bare Cu(100), ordered monolayer of the thiol C10H5F17S (R-SH → RS* + ½ H2, R = 1H,1H,2H,2H-perfluorodecyl), 2.25 molecules per nm², 1 per cell / rev-vdW-DF2 (remark: without the metal adatoms that real thiolates bind) / number of gauche defects in the tails 0 per cell / ⟨N_bonds⟩ (molecule–surface) 4 per molecule / mean bond length between adsorbate S and surface Cu 2.32 Å
hafnon (HfSiO₄), Y_Hf center, in its lowest form at each charge / DD-r2SCAN (remark: the supercell may bias an open shell's anisotropy; not checked against measurements) / lowest eigenvalue of the elastic dipole tensor in charge state 0 (positive for lattice expansion) 13.4 eV / intermediate eigenvalue of the elastic dipole tensor in charge state 0 (positive for lattice expansion) 15.4 eV / highest principal component of the elastic dipole tensor, P_max (charge state 0, positive for expansion of the host) 18.9 eV
amorphous 3:1:2 indium-gallium-zinc oxide, In atom (bonded to 6 O at 2.08 to 2.29 Å), defect-free, quenched sample 4 / HSE06 on r2SCAN geometries (remark: such values missed their lab check, which had only other elements; a learned potential made the glass) / nuclear quadrupole interaction constant C_Q(¹¹⁵In) 199 MHz
Mg_Al–O_N pair at the 180° (11-20) domain wall in wurtzite AlN, the armchair inversion boundary, charge 0, defect at (0.333, 0.667, 0) and (-0.333, 0.333, 0) of the non-polar parent's cell, one defect per 107 Å² of wall / r2SCAN+rVV10 / minimum Mg bond length at the lowest-energy domain-wall site 1.96 Å / net atomic charge of Mg from Bader analysis, most stable site at the DW 1.70 e / minimum O bond length at the lowest-energy domain-wall site 1.85 Å / net atomic charge of O from Bader analysis, most stable site at the DW -1.79 e / minimum Mg bond length in the lower-energy domain 1.99 Å / Bader partial charge of the magnesium atom in its preferred domain 1.70 e